Relaxed structures from a DFT study of the aqueous cleavage of the Sc-N bond of ScF2(H2O)-NHSc(OH)2(H2O) (a cluster model of ScN) by water; 3 further explicit waters, hydrolysis

They can include metastable forms and fragments. Learned potentials proposed many of the starting structures.

The reactants' complex (2 F, 15 H, 1 N, 8 O and 2 Sc atoms, singlet), relaxed in B3LYP-D4 in a continuum of water:
28
pbc="F F F"
O -1.148 -0.911 3.675
Sc -0.269 -0.613 1.926
O 1.037 -1.859 0.998
O 1.233 0.645 2.527
N -0.987 0.955 0.567
Sc 0.259 1.37 -1.182
O 1.758 1.872 0.349
F -0.278 3.204 -1.503
F -1.013 0.52 -2.428
O 1.338 -0.587 -1.231
O -1.864 -1.909 0.988
O 1.854 1.784 -2.727
O -1.728 -1.939 -1.682
H -1.826 -1.58 3.839
H 0.797 -2.78 0.825
H 1.094 1.272 3.251
H 1.621 1.413 1.264
H -1.942 0.768 0.25
H 2.669 1.257 -2.754
H 2.696 1.787 0.124
H 1.08 -1.173 -1.958
H 1.258 -1.147 -0.379
H -1.86 -1.933 -0.012
H -2.779 -1.726 1.249
H 2.109 2.692 -2.952
H -1.044 1.827 1.103
H -1.507 -1.032 -2.005
H -2.557 -2.177 -2.122

The products' complex (2 F, 15 H, 1 N, 8 O and 2 Sc atoms, singlet), relaxed in B3LYP-D4 in a continuum of water:
28
pbc="F F F"
O 2.298 0.154 -0.732
Sc 1.602 0.542 1.299
O 0.243 1.866 0.62
O 3.415 1.067 1.869
N 0.804 0.947 3.434
Sc -1.276 -0.96 -2.165
O 0.742 -1.116 -2.278
F -1.66 -0.114 -3.885
F -1.734 -2.78 -2.702
O -1.153 1.106 -1.389
O 0.941 -1.352 1.415
O -3.496 -0.751 -1.593
O -1.192 -1.525 -0.029
H 2.721 0.865 -1.238
H -1.114 1.818 -2.044
H 3.631 1.649 2.611
H -0.195 0.737 3.521
H 1.282 0.376 4.137
H -4.133 -1.222 -2.154
H 1.148 -1.951 -2.55
H -0.607 1.419 -0.58
H -0.248 2.47 1.193
H 1.68 -0.36 -1.384
H 1.508 -2.13 1.317
H -3.836 0.155 -1.52
H 0.921 1.921 3.725
H -0.35 -1.484 0.545
H -1.943 -1.345 0.555

The reactants' complex (2 F, 15 H, 1 N, 8 O and 2 Sc atoms, singlet), relaxed in B3LYP-D4 in a continuum of water:
28
pbc="F F F"
O -1.841 -0.263 2.815
Sc -0.499 -0.703 1.388
O 0.683 -1.761 0.053
O 1.015 0.523 2
N -1.18 0.76 -0.141
Sc 0.133 1.586 -1.672
O 1.83 2.247 -3.065
F -0.22 3.477 -1.365
F -1.062 1.354 -3.195
O 0.96 -0.43 -2.065
O -2.124 -2.169 0.642
O 1.77 1.623 -0.171
O 0.105 -2.439 2.794
H -2.495 -0.851 3.214
H 0.651 -2.719 -0.067
H 0.852 1.155 2.714
H 2.305 1.544 -3.536
H -1.993 0.348 -0.611
H 1.518 1.237 0.75
H 1.614 2.912 -3.738
H 0.566 -0.907 -2.809
H 0.865 -1.048 -1.228
H -2.07 -2.464 -0.281
H -3.051 -1.92 0.784
H 2.225 2.463 -0.016
H -1.564 1.55 0.389
H 0.988 -2.821 2.669
H 0.018 -2.284 3.748
